Calculated properties

formula; space group; method; remark; ΔH_mix relative to Pt2Ag (Fd-3m) and Pt2Cu (Fd-3m) [meV/atom]
tetragonal Pt4CuAg; I-4m2; rMS-RPBEl; doubtful: it includes the strain energy of another functional's geometry; 4.709